| Crystal | Symmetry | Case | Method | Remark | Nearest-neighbour C–Sn distance, charge state 0 [Å] | Δr(C) from the lattice site, q = 0 [Å] | Nearest-neighbour C–Sn distance, charge state -1 [Å] | Δr(C) from the lattice site, q = -1 [Å] | Nearest-neighbour C–Sn distance, charge state -2 [Å] | Δr(C) from the lattice site, q = -2 [Å] |
|---|---|---|---|---|---|---|---|---|---|---|
| α-SnO | P4/nmm | C on O's site | DD-RSH-CAM | this charge state isn't settled | 2.17 | 0.03 | 2.17 | 0.02 | 2.16 | 0.02 |